First-principles data

At the DFT-r2SCAN level, CaCo2P2 (I4/mmm) shows a mass density of 5.20 g/cc, an energy above the convex hull of competing phases of -43 meV per atom, a cohesive energy of the solid of 4.51 eV/atom and a DOS at the Fermi level of 0.43 per eV per atom.
According to DFT-PBEsol, Mg3Ge9B36C (R3m) has a mass density of 3.78 g/cc and an energy above the convex hull of competing phases of 22 meV per atom.